Ba2AlGe2 [Ibam] was studied in r2SCAN, where its shear modulus G equals 17.4 GPa, its Young modulus equals 44.7 GPa, its lateral contraction ratio ν equals 0.28, its mass density equals 4.61 g cm⁻³, its hydrostatic bulk modulus equals 34.1 GPa and its universal anisotropy index (5G_V/G<sub>R</sub> + K<sub>V</sub>/K<sub>R</sub> − 6) equals 0.38.
Ca<sub>3</sub>Ag<sub>2</sub>Sn [P-3m1] was studied in r2SCAN, where its shear modulus G equals 25.0 GPa, its Young modulus equals 62.7 GPa, its lateral contraction ratio ν equals 0.25, its mass density equals 4.84 g cm⁻³, its hydrostatic bulk modulus equals 42.3 GPa and its universal anisotropy index (5G_V/G<sub>R</sub> + K<sub>V</sub>/K<sub>R</sub> − 6) equals 0.40.
Within r2SCAN, TbH2 [Fm-3m] is found to have a shear modulus G of 56.9 GPa, a Young modulus of 140 GPa, a lateral contraction ratio ν of 0.23, a mass density of 7.49 g cm⁻³, a hydrostatic bulk modulus of 86.9 GPa and a universal anisotropy index (5G_V/G<sub>R</sub> + K<sub>V</sub>/K<sub>R</sub> − 6) of 0.56. When TbH2 (Fm-3m) is measured, the density is 7.4 g/cm³ (fluorite).
Y<sub>2</sub>FeRuO<sub>7</sub> [Imma] was studied in r2SCAN+U, where its shear modulus G equals 97.2 GPa, its Young modulus equals 249 GPa, its lateral contraction ratio ν equals 0.28, its mass density equals 5.70 g cm⁻³, its hydrostatic bulk modulus equals 190 GPa and its universal anisotropy index (5G_V/G<sub>R</sub> + K<sub>V</sub>/K<sub>R</sub> − 6) equals 0.03.
Within r2SCAN, Co<sub>3</sub>ZnAl<sub>2</sub> [P4/mmm] is found to have a shear modulus G of 117 GPa, a Young modulus of 278 GPa, a lateral contraction ratio ν of 0.19, a mass density of 7.19 g cm⁻³, a hydrostatic bulk modulus of 147 GPa and a universal anisotropy index (5G_V/G<sub>R</sub> + K<sub>V</sub>/K<sub>R</sub> − 6) of 0.68.
Within r2SCAN+rVV10, Bi2Se [P-3m1] is found to have a shear modulus G of 19.4 GPa, a Young modulus of 49.6 GPa, a lateral contraction ratio ν of 0.27, a mass density of 8.67 g cm⁻³, a hydrostatic bulk modulus of 33.2 GPa and a universal anisotropy index (5G_V/G<sub>R</sub> + K<sub>V</sub>/K<sub>R</sub> − 6) of 2.2.
La<sub>2</sub>Cu<sub>2</sub>O<sub>2</sub>SeS [P4mm] was studied in r2SCAN, where its shear modulus G equals 40.0 GPa, its Young modulus equals 104 GPa, its lateral contraction ratio ν equals 0.30, its mass density equals 6.49 g cm⁻³, its hydrostatic bulk modulus equals 84.1 GPa and its universal anisotropy index (5G_V/G<sub>R</sub> + K<sub>V</sub>/K<sub>R</sub> − 6) equals 0.44.
Within r2SCAN+U+rVV10, Cs3V2Cl9 [P63/mmc] is found to have a shear modulus G of 8.6 GPa, a Young modulus of 22.0 GPa, a lateral contraction ratio ν of 0.28, a mass density of 3.43 g cm⁻³, a hydrostatic bulk modulus of 16.6 GPa and a universal anisotropy index (5G_V/G<sub>R</sub> + K<sub>V</sub>/K<sub>R</sub> − 6) of 0.39.
Cu<sub>3</sub>(OH)<sub>2</sub>F<sub>4</sub> [P2<sub>1</sub>/c] was studied in r2SCAN, where its shear modulus G equals 31.4 GPa, its Young modulus equals 81.2 GPa, its lateral contraction ratio ν equals 0.29, its mass density equals 4.49 g cm⁻³, its hydrostatic bulk modulus equals 61.6 GPa and its universal anisotropy index (5G_V/G<sub>R</sub> + K<sub>V</sub>/K<sub>R</sub> − 6) equals 0.53.
Within r2SCAN, FeNi<sub>2</sub>Zn [I4/mmm] is found to have a shear modulus G of 79.2 GPa, a Young modulus of 208 GPa, a lateral contraction ratio ν of 0.31, a mass density of 8.65 g cm⁻³, a hydrostatic bulk modulus of 182 GPa and a universal anisotropy index (5G_V/G<sub>R</sub> + K<sub>V</sub>/K<sub>R</sub> − 6) of 1.6.
Within r2SCAN, PrPtF7 [P21/c] is found to have a shear modulus G of 25.7 GPa, a Young modulus of 64.9 GPa, a lateral contraction ratio ν of 0.26, a mass density of 5.63 g cm⁻³, a hydrostatic bulk modulus of 42.2 GPa and a universal anisotropy index (5G_V/G<sub>R</sub> + K<sub>V</sub>/K<sub>R</sub> − 6) of 3.6.
Ti<sub>3</sub>RhPd<sub>2</sub> [Pmmm] was studied in r2SCAN, where its shear modulus G equals 58.0 GPa, its Young modulus equals 157 GPa, its lateral contraction ratio ν equals 0.35, its mass density equals 8.36 g cm⁻³, its hydrostatic bulk modulus equals 174 GPa and its universal anisotropy index (5G_V/G<sub>R</sub> + K<sub>V</sub>/K<sub>R</sub> − 6) equals 0.88.